First-principles data

At the r2SCAN+rVV10 level, Mg5CBi2 (Pnma) shows a mean atomic volume of 21.2 Å3/atom.
According to DFT (r2SCAN), chalcopyrite silver gallium ditelluride has a rigidity modulus of 18 GPa and a Young's modulus of elasticity of 47 GPa.
At the DFT (r2SCAN) level, SrBr2 (Pnma) shows a density of 3.90 g/cm^3, an energy above the convex hull of competing phases of -829 meV per atom and an atomization energy per atom of 3.91 eV/atom. In the lab, SrBr2 (P4/n) shows a density of 4216 kg/m³ (297 K) and a cohesive energy of 3.83 eV per atom (heats of formation).
At the DFT (r2SCAN) level, MoNb2ZrAs4 (Pm) shows a magnetic moment per atom of 0.00 μ_B/atom.
At the DD-r2SCANH level, aluminium orthovanadate (Cmcm) shows a computed energy band gap of 5.89 eV.
At the DFT (r2SCAN) level, VTi2Sr3N6 (P4/nmm) shows a rigidity modulus of 51 GPa and a Young's modulus of elasticity of 136 GPa.
At the r2SCAN+U level, GeVO3 (R-3) shows a formation energy of -2.04 eV/atom.
At the DFT (r2SCAN) level, RuNiBa2Te6 (P21/m) shows a max. atomic moment of 0.77 μB, a magnetization of 0.00 T, an abs((N_↑ − N_↓)/(N_↑ + N_↓)) at E_F of 0.00 % and an energy of the lowest non-ferromagnetic order relative to the ferromagnetic state of -7 meV per magnetic atom.
At the DFT (r2SCAN) level, Ba2LaAg2 (P4/mmm) shows a mean atomic volume of 39.4 Å3/atom.
At the DFT (r2SCAN) level, Ti14W6N21 (P-31m) (no spin) shows a density of 8.56 g/cm^3, an atomization energy per atom of 6.65 eV/atom and a total DOS at the Fermi energy of 0.405 per eV per atom.
According to DFT (r2SCAN), VPd5Te (P4/mmm) has a density of 9.98 g/cm^3, an energy above the convex hull of competing phases of 38 meV per atom, an atomization energy per atom of 4.19 eV/atom and a total DOS at the Fermi energy of 0.50 per eV per atom.
At the r2SCAN+U+rVV10 level, Ti2FeCsO6 (Immm) shows a formation energy of -2.73 eV/atom.
At the DFT (r2SCAN) level, Ba2Li2Se3 (Pbam) (without spin polarization) shows a formation energy of -1.91 eV/atom.
At the r2SCAN+rVV10 level, Co2LaAs3 (Pbcm) shows a mean atomic volume of 17.2 Å3/atom.
According to r2SCAN+rVV10, Ga2Sn2O3 (P2/m) has a density of 6.38 g/cm^3, an energy above the convex hull of competing phases of 75 meV per atom, an atomization energy per atom of 4.54 eV/atom and a total DOS at the Fermi energy of 0.15 per eV per atom.
At the DFT (r2SCAN) level, GdFe3Si2 (P63/mmc) shows a magnetic moment per atom of 0.21 μ_B/atom.